At the r2SCAN+D4 level, 1T-HfSe2 [P-3m1] shows a density ρ of 7.24 g/cm3 and an E_hull (compound itself excluded from the hull) of -222 meV per atom. In experiments on it, the density is 7.46 g/cm³. According to r2SCAN, the (331) face of cubic Ho2Zr2O7 [Fd-3m] has a surface formation energy of 1.16 J/m². According to HSE06, cubic K3NaF4 [Pm-3m] has a theoretical direct band gap of 7.86 eV. At the r2SCAN+rVV10 level, monoclinic CsTlF3 [C2/m] shows a density ρ of 6.17 g/cm3, an E_hull (compound itself excluded from the hull) of 0 meV per atom and an E_coh of 3.64 eV per atom.